r2SCAN meta-GGA predicts that KO6VW (P212121, no. 19) has a D_calc of 4.61 g/cc, an E_hull (compound itself excluded from the hull) of 17 meV atom⁻¹ and a cohesive energy (E_coh) of 5.81 eV per atom.